Computed values

At the r2SCAN level, ZrNbGe (space group I4/mmm, #139) shows a formation energy of -0.78 eV/atom. According to r2SCAN, LaMgGa4 (space group P6/mmm) has a formation energy of -0.50 eV/atom. At the r2SCAN level, Ga24OsB7N32 (space group P1, #1) shows a formation energy of -0.52 eV/atom. According to r2SCAN+rVV10, CuIn5O8 (space group F-43m, #216) has a formation energy of -1.65 eV/atom. At the r2SCAN level, CdZn23Ga24O24N24 (space group Cm, #8) shows a formation energy of -1.06 eV/atom. At the r2SCAN level, Au2RhIn (space group P4mm, #99) shows a formation energy of -0.15 eV/atom. According to r2SCAN, Ho6Cu2In (space group Immm, #71) has a formation energy of -0.29 eV/atom. At the HSE06 level, MgCd2Te3 (space group Cc, #9) shows a formation energy of -0.74 eV/atom. According to r2SCAN+rVV10, CdZnSi2P4 (space group I-4) has a formation energy of -0.32 eV/atom. At the r2SCAN level, TiSnO4 (space group Pmn21) shows a formation energy of -2.57 eV/atom. According to r2SCAN+rVV10, α-osmium tetraphosphide has a formation energy of -0.46 eV/atom. According to r2SCAN+U, SrNi2(AsO4)2 (space group I41cd) has a formation energy of -1.83 eV/atom.